Computed values

Q: What does DFT-r2SCAN give for the Sr-Pd-Ag compound Sr$_3$Pd$_8$Ag (R3m)?
A: The E$_f$ is -0.51 eV/atom.